Calculated properties

Formula	Case	Method	Remark	C_Q (e²qQ/h) of ¹⁷O [MHz]	Quadrupole asymmetry parameter η
low-density a-InGaZnO4 model with ρ = 5.24 g·cm⁻³	O atom (bonded to 2 In, 1 Ga and 1 Zn; to 1 In, 1 Ga and 1 Zn without the defect; 3.97 Å from the defect) at an O vacancy (charge 0; the missing O was bonded to 2 In and 2 Zn; nearest metals In at 2.1 Å, In at 2.1 Å, Zn at 2.5 Å, Zn at 2.6 Å and Ga at 3.7 Å)	r2SCAN meta-GGA	such values missed their lab check; a learned potential made the glass; includes a lasting rearrangement of the glass	2.15	0.74